Calculated properties

RPBE run on vacant O site near the interface of SiO2 on the (001) surface of Si0.75Ge0.25 strained to Si, 5.7 Å into the amorphous SiO2 from interface 1, total charge 0, reaction: Si-Si + HF → Si-F + H-Si (remark: one path at one site in one model; not checked against measurements) finished: energy of the transition state relative to the neutral site alone and HF in the gas = 1.85 eV, energy of the final state relative to the neutral site alone and HF in the gas = -1.24 eV